Calculated properties

BaPtGaSn2 (I4mm) | HSE06 hybrid DFT | density of states within about 0.4 eV of the Fermi level 0.310 states/eV per atom
CuNiAlB2 (Cmmm), 1 + 1 superlattice | DFT (PBEsol) | density of states within about 0.4 eV of the Fermi level 0.309 states/eV per atom
tetragonal FeAlAg<sub>2</sub>S<sub>4</sub> (I-4, No. 82) | DFT (PBEsol) | density of states within about 0.4 eV of the Fermi level 0.427 states/eV per atom | spin polarisation near the Fermi level -9.39 % | largest spin moment on one atom 3.371 μB
monoclinic AuAgPdSe (C2/m, No. 12), 2/2 superlattice | DFT (PBEsol) | density of states within about 0.4 eV of the Fermi level 0.315 states/eV per atom